{"compound": "gaseous MnCl", "method": "PBE0-D3(BJ)", "energy of the broken-symmetry quintet relative to the septet [kJ/mol]": 63.2}
{"compound": "gaseous MnI", "method": "PBE0-D3(BJ)", "energy of the broken-symmetry quintet relative to the septet [kJ/mol]": 63.0}